Calculated properties

According to r²SCAN with half a core hole, an O atom (neighbours Ga at 1.90 Å (which has 4 O), Zn at 1.94 Å (4 O), Zn at 1.98 Å (3 O), Zn at 2.06 Å (4 O); 3.45 Å from the defect) at an O vacancy (charge 0; the missing O was bonded to 4 Zn; nearest metals Zn at 1.5 Å, Zn at 1.8 Å, Zn at 1.9 Å, Zn at 2.8 Å and Zn at 3.3 Å) in amorphous In-Ga-Zn oxide (In:Ga:Zn = 1:1:4) (remark: such values missed their lab check; a learned potential made the glass) has a chemical shift of the O K absorption edge onset vs. the same atom with the defect absent of 0.22 eV and an O K-edge absorption centroid shift relative to the same atom without the defect of 0.07 eV.